DFT results

Ba1 Hg2 Tl6 in P4/mmm by r²SCAN+rVV10 -> solar absorptivity of a planar surface 24 %, −ε<sub>1</sub>/ε<sub>2</sub> at 633 nm 1.05, R(633 nm) 77 %, light transmittance τ<sub>v</sub> of a layer of thickness 10 nm under daylight illumination 25 %, polarised reflectance contrast ΔR at 633 nm 0 points, principal plasma energy ratio ħω_p,mid/ħω_p,max 1
BaCuS2 in P4/nmm by PBEsol with the coupling to phonons -> electronic specific heat coefficient γ 4.91 mJ/(mol K²)
La3Ir2C2I2 in Immm by r²SCAN+rVV10 -> spin polarization of the current (negative for minority spin) 0.0 %, rms Fermi velocity 6.47 10⁵ m/s, ω<sub>p</sub>,min over all directions 0.76 eV, ρλ product 22.1 10⁻¹⁶ Ω m², ρλ along the best axis 9.6 10⁻¹⁶ Ω m², highest ρλ among the transport axes 296.1 10⁻¹⁶ Ω m²
K3 Sb1 Te4 in I-43m by HSE06 -> computed band gap E<sub>g</sub> 1.01 eV
Cs2 P2 Pb1 in Ibam by r2SCAN -> total magnetic moment per atom 0.00 Bohr magnetons per atom
CsCl-type CaPd in Pm-3m by anisotropic Eliashberg theory in PBEsol -> anisotropic Eliashberg T<sub>c</sub> 0.0 K
Ag1 Bi2 Zr6 in P-62m by PBEsol -> heat of formation -0.29 eV/atom
Al1 Ca1 N3 Sn1 in R3m by a fit to the RPA's screening (on r²SCAN's bands) -> range-separation parameter μ 1.40 Å⁻¹
B1 Mg1 Na1 O3 in C2/m by r2SCAN -> heat of formation -2.62 eV/atom
B2 Ba1 O8 Sn4 in C2/c by r²SCAN with independent particles and HSE06's gap -> high-frequency dielectric constant ε<sub>∞</sub> in the independent-particle approximation 4.18, variation of the optical absorption onset with polarisation 0.90 eV, theoretical maximum solar cell efficiency for a film 500 nm thick 6.9 %, α(589 nm) 0.13 per μm
Sb2S3 in P21/m by HSE06 -> computed band gap E<sub>g</sub> 1.33 eV; vs experiment: Sb2S3 (Pnma): band gap 1.78 eV (298 K, direct)
lanthanum oxide iodide in P4/nmm, temperature: 300 by Boltzmann equation in PET-MAD (on a structure that the potential relaxed and DFT didn't) -> phonon mean free path at which the normalized cumulative κ<sub>L</sub> reaches 0.5 (BTE with an MLFF, T = 300 K) 12.7 nm